First-principles data

We ran HSE06+D3 on CIN (R3m) and found that its wavenumber of the lowest-lying optical phonon at the Brillouin zone centre (negative if imaginary) is 142.4 cm⁻¹.